Within r²SCAN on r²SCAN+rVV10 geometries, a surface O atom (bonded to O and 3 La; 1.5 Å below the adsorbate-free surface's top heavy atom) beside reacted XeF2 (split into Xe (on La) and 2 × F (on La)) on unfunctionalized (0001) face of hexagonal La2O3 (coverage 0.83 per nm²) (remark: other products may be lower) is found to have an initial-state Bader charge of O (no core hole) of -0.76 e. the gas-phase dissociative electron attachment e⁻ + NiCl2(NHMe2) → NiCl(NHMe2) + Cl⁻ was studied in CCSD(T)//ωB97X-D3(BJ) (remark: not checked against measurements), where its thermodynamic energy threshold E_thr at 0 K equals -0.20 eV. Within PBEsol on HSE06 geometries, a Be–Ge defect pair (Be_Si–Ge_Si) in 4H-silicon carbide (4H polytype, charge -1, spin 1/2, on the hexagonal site of Si and the hexagonal site of Si, about C1 symmetry, nucleus: Si with 4 C at 1.85 to 1.90 Å, 1.85 Å from the atom with the most spin, mean of 2 alike) is found to have a net spin within the atom's Voronoi cell of 0.007 electrons. N on Si's site near the interface of pseudomorphic Si0.75Ge0.25 on Si(001) (0.3 Å into the Si0.75Ge0.25 from interface 1) was studied in r²SCAN (remark: one site in one model; shallow levels aren't counted), where its stable defect charge at E_F − E_V = 0, with E_V that of Si0.75Ge0.25 equals 0.00 e and its stable defect charge state at E_F = E_C of Si0.75Ge0.25 equals -1 e.